Computed values

Calculations on ordered Ba0.5Sr0.5ScTe3 (No. 8) with PBEsol (remark: without LO-TO splitting) yield a top optical phonon of 222 cm-1.
Calculations on the titanium tin selenide TiSn3Se8 (No. 10) ([100] axis strained uniaxially by +2.4%) with r2SCAN+D3(BJ) yield a lattice constant a of 6.744 Å, a lattice constant b of 3.745 Å, a lattice constant c of 12.10 Å, a density of 5.628 g/cm³, a mean distance to the nearest neighbour of 2.657 Å and a shortest distance from Se to its first shell of neighbours of 2.587 Å.
Calculations on V2TiSiC4 (No. 156) (constrained to the Ta2TiSiC4 lattice) with r2SCAN yield a mean distance to the nearest neighbour of 1.983 Å and a mean distance from the V site to its 4 nearest neighbours of 2.016 Å.
With MACE-MPA-0 (machine-learned potential), we obtain for In4Al3PAs6 (No. 160) a bulk modulus of 62 GPa.
Calculations on Mg4Se3S (P63mc) with PBEsol yield a computed band gap of 2.7 eV.
With PBEsol, we obtain for Sr2Li2HfSe5 (C2/m) (-0.5% biaxial strain in the (001) plane) a lowest optical phonon at the zone centre (negative if imaginary) of 36.37 cm⁻¹.
Calculations on intermetallic Zr2VTa (No. 166) with HSE06 (remark: not the ground state) yield a computed band gap of 0.0 eV.
With r2SCAN+D3(BJ), we obtain for the indium aluminum telluride InAlTe3 (No. 36) a density of 5.372 g/cm³, a mean distance to the nearest neighbour of 2.673 Å, a lattice constant a of 4.230 Å, a lattice constant b of 22.00 Å, a lattice constant c of 6.970 Å and a mean distance from the Te site to its first shell of neighbours of 2.635 Å.